Calculated properties

crystal	symmetry	case	functional	substitutional energy [eV]
rock-salt indium arsenide	Fm3̄m	Hg dopant on an In site (Hg_In), site fraction 1/16	r²SCAN	0.76